Crystal & Case & Method & N-Si bond length of the newly formed bond in the product [Å] & N-C bond length of the newly formed bond in the product [Å] \\
\hline
stepped (000$\bar{1}$) surface of 4H-SiC (bilayer step height), all other surface sites capped by H & reaction N2(g) → N2* (addition to dangling bonds; one N atom bonds to each site) at an atom of a step's edge and the lower terrace's nearest (bare Si and bare C), surface cell area 2.62 nm² & r²SCAN+rVV10 & 1.83 & 1.55 \\